{"formula": "YScTe4", "sg": "C2/c, #15", "xc": "r2SCAN", "electronic density of states near the Fermi level (within about 0.4 eV) [states/eV per atom]": 0.293, "ScTe2–YTe2 mixing energy (Immm endmembers as reference) [meV/atom]": 9.752}
{"formula": "Sc2TiMnSi2", "sg": "P-4m2, #115", "case": "neutral Mn self-interstitial (Mn(i)), 24-atom cell", "xc": "PBEsol", "remark": "doubtful", "electronic density of states near the Fermi level (within about 0.4 eV) [states/eV per atom]": 0.847, "spin polarization ratio near the Fermi energy [%]": 0.22, "total spin moment per cell [μ_B]": 1.996, "maximum site-projected spin moment [μ_B]": 1.226}
{"formula": "Ba3Ti2InO9", "sg": "P-3m1, #164", "xc": "MS0", "electronic density of states near the Fermi level (within about 0.4 eV) [states/eV per atom]": 0.423, "spin polarization ratio near the Fermi energy [%]": -47.97, "maximum site-projected spin moment [μ_B]": 0.211}
{"formula": "Mg7In2Ga", "sg": "P3m1, #156", "case": "neutral Ga vacancy (V(Ga)), 70-atom cell", "xc": "HSE06", "electronic density of states near the Fermi level (within about 0.4 eV) [states/eV per atom]": 0.322}
{"formula": "Sn7Ge6Si3", "sg": "P3m1, #156", "case": "Sb dopant on a Sn site (Sb(Sn)) (site 5 of 7), 1 in 21", "xc": "optB86b-vdW", "electronic density of states near the Fermi level (within about 0.4 eV) [states/eV per atom]": 0.209}
{"formula": "V2Cr3", "sg": "I4/mmm", "case": "neutral Cr-on-V antisite, 25-atom cell", "xc": "SCAN", "electronic density of states near the Fermi level (within about 0.4 eV) [states/eV per atom]": 0.672}
{"formula": "TiHf2C2N", "sg": "P3m1, #156", "case": "neutral Ti vacancy (V(Ti)), 24-atom cell", "xc": "r2SCAN+SOC", "electronic density of states near the Fermi level (within about 0.4 eV) [states/eV per atom]": 0.211}
{"formula": "Ta3W13", "sg": "Amm2, #38", "case": "Hf dopant on a Ta site (Hf(Ta)) (next to 2 Ta and 6 W), 1 in 6", "xc": "r2SCAN+SOC", "electronic density of states near the Fermi level (within about 0.4 eV) [states/eV per atom]": 0.358}
{"formula": "Ti2Ni3Si4", "sg": "P-3m1, #164", "case": "Hf dopant on a Ti site (Hf(Ti)), 1 in 8", "xc": "LDA", "electronic density of states near the Fermi level (within about 0.4 eV) [states/eV per atom]": 0.427}
{"formula": "PdTe2", "sg": "P-3m1", "case": "Al substituting for Pd, 1 in 9", "xc": "PBEsol", "electronic density of states near the Fermi level (within about 0.4 eV) [states/eV per atom]": 0.446}
{"formula": "Ti4C2SbP", "sg": "P-6m2, #187", "case": "neutral P vacancy (V(P)), 32-atom cell", "xc": "AM05", "electronic density of states near the Fermi level (within about 0.4 eV) [states/eV per atom]": 0.562}
{"formula": "Mg2Pt3Si", "sg": "R-3m, #166", "case": "Pb dopant on a Mg site (Pb(Mg)), 1 in 8", "xc": "HSE06", "electronic density of states near the Fermi level (within about 0.4 eV) [states/eV per atom]": 0.255}
{"formula": "SnSi15", "sg": "P3m1", "case": "neutral Si vacancy (site 9 of 15), 64-atom cell", "xc": "HSE06", "electronic density of states near the Fermi level (within about 0.4 eV) [states/eV per atom]": 0.065}
{"formula": "CaRhN", "sg": "P42/mmc, #131", "case": "Mn dopant on a Rh site (Mn(Rh)), 1 in 8", "xc": "LDA", "electronic density of states near the Fermi level (within about 0.4 eV) [states/eV per atom]": 0.457, "spin polarization ratio near the Fermi energy [%]": -6.03, "total spin moment per cell [μ_B]": 2.611, "maximum site-projected spin moment [μ_B]": 2.783}
{"formula": "Ca2RhIr3Sn4", "sg": "P-4m2", "case": "neutral Sn vacancy (site 1 of 3), 30-atom cell", "xc": "SG4", "electronic density of states near the Fermi level (within about 0.4 eV) [states/eV per atom]": 0.491}
{"formula": "Ni2TeSe3", "sg": "R-3m, #166", "xc": "LDA", "electronic density of states near the Fermi level (within about 0.4 eV) [states/eV per atom]": 0.574}
{"formula": "Ti8C5", "sg": "R-3m", "case": "Ga substituting for Ti (3-fold site), 1 in 16", "xc": "PBEsol", "electronic density of states near the Fermi level (within about 0.4 eV) [states/eV per atom]": 0.476}
{"formula": "ZrCoSiGe", "sg": "R3m, #160", "xc": "LDA", "electronic density of states near the Fermi level (within about 0.4 eV) [states/eV per atom]": 0.574}
{"formula": "FeCo7Ni2", "sg": "P3m1, #156", "xc": "LDA", "electronic density of states near the Fermi level (within about 0.4 eV) [states/eV per atom]": 1.209, "spin polarization ratio near the Fermi energy [%]": -35.07, "maximum site-projected spin moment [μ_B]": 2.203}
{"formula": "Ga4Al4N7As", "sg": "Cm, #8", "case": "Hg dopant on an Al site (Hg(Al)) (site 3 of 4), 25% Hg", "xc": "SCAN", "remark": "doubtful: the k-mesh, or the interpolation on it, may be too coarse", "electronic density of states near the Fermi level (within about 0.4 eV) [states/eV per atom]": 0.141}
{"formula": "Si2CGe", "sg": "Cm, #8", "case": "Ga dopant on a Si site (Ga(Si)) (site 4 of 6), 16.7% Ga", "xc": "LDA", "electronic density of states near the Fermi level (within about 0.4 eV) [states/eV per atom]": 0.140}
{"formula": "LaAuAgGe2", "sg": "I-4m2, #119", "xc": "MS0", "electronic density of states near the Fermi level (within about 0.4 eV) [states/eV per atom]": 0.260}
{"formula": "GdCoC2", "sg": "Cc, #9", "xc": "BEEF-vdW", "electronic density of states near the Fermi level (within about 0.4 eV) [states/eV per atom]": 0.344, "spin polarization ratio near the Fermi energy [%]": 3.50, "maximum site-projected spin moment [μ_B]": 6.744}
{"formula": "MnAl (manganese aluminum)", "sg": "Pm-3m, #221", "case": "Ge dopant on a Mn site (Ge(Mn)), 1 in 16", "xc": "HSE06", "electronic density of states near the Fermi level (within about 0.4 eV) [states/eV per atom]": 0.324, "spin polarization ratio near the Fermi energy [%]": -49.20, "total spin moment per cell [μ_B]": 54.62, "maximum site-projected spin moment [μ_B]": 4.047}
{"formula": "Sc6MnGa5", "sg": "Immm", "xc": "r2SCAN", "electronic density of states near the Fermi level (within about 0.4 eV) [states/eV per atom]": 0.366}
{"formula": "RhNi3Si2", "sg": "Pmc21, #26", "xc": "WC", "electronic density of states near the Fermi level (within about 0.4 eV) [states/eV per atom]": 0.326}
{"formula": "Ca3LaPd4", "sg": "P4/mmm, #123", "case": "Mg dopant on a Ca site (Mg(Ca)) (next to 6 Ca and 8 Pd), 1 in 12", "xc": "PBEsol", "remark": "doubtful", "electronic density of states near the Fermi level (within about 0.4 eV) [states/eV per atom]": 0.399}
{"formula": "Hf3Co2Zn3", "sg": "P31m, #157", "case": "neutral interstitial N atom (N(i)), 24-atom cell", "xc": "PBEsol", "electronic density of states near the Fermi level (within about 0.4 eV) [states/eV per atom]": 0.637}
{"formula": "HfCoSi", "sg": "P4/nmm, #129", "xc": "WC", "electronic density of states near the Fermi level (within about 0.4 eV) [states/eV per atom]": 0.669}
{"formula": "Zr5Ge3O", "sg": "P-31m, #162", "xc": "PBEsol", "electronic density of states near the Fermi level (within about 0.4 eV) [states/eV per atom]": 0.434}
{"formula": "TiSn3S5Se3", "sg": "P1, #1", "case": "neutral S vacancy (V(S)) (site 2 of 5), 24-atom cell", "xc": "rVV10", "electronic density of states near the Fermi level (within about 0.4 eV) [states/eV per atom]": 0.210}
{"formula": "ZnPbTi4N2", "sg": "P-6m2, #187", "xc": "LDA", "electronic density of states near the Fermi level (within about 0.4 eV) [states/eV per atom]": 0.587}